We ran vdW-DF-C09 on Ga₂AsCl [P6̄m2] and found that its electronic density of states near the Fermi level (within about 0.2 eV) is 0.230 states/eV per atom.
When CoAgC₂ [Amm2] is calculated with DFT (LDA), the electronic density of states near the Fermi level (within about 0.2 eV) is 0.554 states/eV per atom and the mean Fermi speed is 2.742 10⁵ m/s.
When SiTi [I4̄m2] is calculated with MS2, the electronic density of states near the Fermi level (within about 0.2 eV) is 0.346 states/eV per atom and the mean Fermi speed is 4.178 10⁵ m/s.
We ran revPBE on GaBNSb [Pmm2] (at 3 GPa) and found that its electronic density of states near the Fermi level (within about 0.2 eV) is 0.240 states/eV per atom.